First-principles data

According to r²SCAN molecular dynamics, one impact of a neutral 25 eV Xe atom on fluorinated monoclinic HfO₂(1̄11) surface with 18.3 F atoms per nm² (polar angle 0°, aim 0.1 Å from highest Hf, trajectory clearing F at 1.8 Å above the top by 0.54 Å and Hf at the top by 0.10 Å, T_slab = 0 K, depth origin at the host's highest atom, positive downward) (remark: the total energy wasn't well conserved; one trajectory, not a mean) has an E_kin,slab(t = 312 fs) of 9.06 eV and an E_kin,slab(t = 396 fs) of 7.32 eV.